Formula; Space group; System; Functional; Remark; Result; experimental value
HfZr2TiSi4; Pm; W substituting for Zr (site 1 of 2), 1 in 8; DFT (r2SCAN); -; "lattice constant a 5.195 Å; lattice constant b 3.737 Å; lattice constant c 6.801 Å; mean distance from the doped site to its 7 nearest neighbours 2.652 Å; change in volume per atom -1.766 %"; -
TiO2; Fd-3m, cubic; Yb-for-Ti substitution, dopant: Yb, 25%; hybrid DFT (HSE06); doubtful; calculated widest gap near the Fermi level 3.650 eV; undoped TiO2 (tetragonal): band gap = 3.05 eV
MoWS3Se; P3m1, trigonal; neutral vacant W site, 24 atoms per supercell, pure elements as reference; PET-OMat-S+D3(BJ) (machine-learned potential); -; defect formation energy 6.23 eV; -
PdNiGe; P-62m, hexagonal; -; DFT (PBEsol); doubtful; density of states within about 0.4 eV of the Fermi level 0.417 states/eV per atom; -
Cu2SrSb2; Cmme, orthorhombic; Pd-for-Cu substitution (5-fold site), 1 out of 12; DFT (PBE); -; "lattice constant a 6.502 Å; lattice constant b 6.510 Å; lattice constant c 10.91 Å; mean distance from the doped site to its 5 nearest neighbours 2.724 Å; change in volume per atom 0.375 %"; -
SnAgAu2; Fm-3m, cubic; -; DFT (PBEsol); -; density of states within about 0.4 eV of the Fermi level 0.241 states/eV per atom; -
6R-TaS2; -; nanosheet, 3 monolayers; PBE+D3(BJ); -; density of states within about 0.2 eV of the Fermi level 0.611 states/eV per atom; -
Ga6P3Sb2As; P1, triclinic; neutral As antisite on the Sb site, 48 atoms per supercell, pure elements as reference; r2SCAN+D3(BJ); doubtful: it includes the strain energy of another functional's geometry; defect formation energy -0.62 eV; -
Al3Ni2Ti; P-3m1, trigonal; -; DFT (PBE); -; volume 14.0 Å³/atom; -
MoWN2; Pmc21, orthorhombic; neutral vacant Mo site, supercell size: 32 atoms; DFT (r2SCAN); -; "mean outward shift of the defect site's first shell of neighbours 0.004 Å; largest shift of a host atom 0.142 Å"; -
Au5Ag; C2/m; -; MACE-MPA-0 (machine-learned potential); -; energy of formation -0.02 eV/atom; -
InZnScO4; R3m, rhombohedral; -; hybrid DFT (HSE06); -; "calculated widest gap near the Fermi level 3.649 eV; calculated gap between filled and empty levels 3.649 eV"; -